First-principles data

Within DFT (r2SCAN), Tl$_2$PdF$_6$ in #164 is found to have an average volume per atom of 15.9 Å³/atom.
Within r²SCAN+rVV10, CaBi$_3$ in #2 is found to have an average volume per atom of 32.4 Å³/atom.
Within DFT (r2SCAN), YZrCo2Zn in Imm2 is found to have an average volume per atom of 17.0 Å³/atom.
Within DFT (r2SCAN), MgPd$_3$Al$_3$ in #166 is found to have an average volume per atom of 16.1 Å³/atom.
Within DFT (r2SCAN), Fe$_5$Ni$_7$ in #12 is found to have an average volume per atom of 11.1 Å³/atom.
Within DFT (r2SCAN), CeRu2SiC in #63 is found to have an average volume per atom of 15.5 Å³/atom.
NpZrN2Te in P21/m was studied in DFT (r2SCAN), where its average volume per atom equals 19.7 Å³/atom.
Within DFT (r2SCAN), Sr$_2$CoH$_5$ in #107 is found to have an average volume per atom of 12.8 Å³/atom.
Within DFT (r2SCAN), Ta2Cr3Fe in R-3m is found to have an average volume per atom of 13.6 Å³/atom.
Within DFT (r2SCAN), Sc$_4$CuAu$_3$ in #166 is found to have an average volume per atom of 18.9 Å³/atom.
Li$_3$BaSr$_2$BiSb$_2$ in #38 was studied in r²SCAN+rVV10, where its average volume per atom equals 29.8 Å³/atom.
Within DFT (r2SCAN), Ce$_4$C$_4$Br$_3$ in #2 is found to have an average volume per atom of 23.2 Å³/atom.